Simulation summary

CH2CH(CH)O(a) → CHCH(CH)O(a) + H(a) on the Ir(211) facet was studied in rev-vdW-DF2, where its C-H bond length in the transition state (breaking bond) equals 1.42 Å, its ν‡ (magnitude of the imaginary frequency, fixed slab) equals 587 cm^-1, its q_Bader(ads) at the TS equals -0.69 e and its E_ZPE(TS) − E_ZPE(IS) equals -0.15 eV.
Within DFT-PBEsol, off-center O on Si's site in MoSi2 in I4/mmm (remark: not checked against measurements) is found to have a ΔE_f relative to the most stable O site (Mo-rich limit set by E_f = 0 for a native defect) of 0.00 eV, a ΔE_f relative to the most stable O site (Si-rich limit set by E_f = 0 for a native defect) of 4.85 eV and a formation energy relative to the most stable O site, at the midpoint of the chemical potential range of 0.53 eV.
Within PBEsol on r²SCAN geometries, one impact of a neutral 50 eV Ar atom on bare Cu(111) slab (incident along the normal, on a line that passes 0.71 Å from Cu at the top and 1.90 Å from Cu at the top, slab at 0 K, at the moment of the greatest force on the projectile) (remark: not checked against measurements; one trajectory, not a mean) is found to have an E_pot − E_pot(slab at rest, projectile at ∞) of 23.02 eV.
Within r²SCAN+rVV10, an inhibitor layer of butylamine (bound by BuNH2 → C4H10N* + ½ H2) on bare tungsten(110) (1.48 nm² cell) (remark: this method missed its lab check on layers' densities and losses; this form may be reached only by further steps) is found to have a reaction energy per molecule for raising the grafting density from 0 to 0.7 nm⁻² of -1.80 eV, a reaction energy per molecule for raising the grafting density from 0.7 to 1.3 nm⁻² of -1.77 eV, a reaction energy per molecule for raising the grafting density from 1.3 to 2 nm⁻² of -1.75 eV, a reaction energy per molecule for raising the grafting density from 2 to 2.7 nm⁻² of -1.77 eV, a reaction energy per molecule for raising the grafting density from 2.7 to 3.4 nm⁻² of -1.66 eV and a reaction energy per molecule for raising the grafting density from 3.4 to 4 nm⁻² of -1.81 eV.